Calculated properties

NiInGaF₆ (P312) by r²SCAN+U => computed direct band gap 3.57 eV
AgScZrS₄ (Imma) by r²SCAN => computed direct band gap 0.83 eV
CoSiF6 (R-3) by r²SCAN+U => computed direct band gap 4.12 eV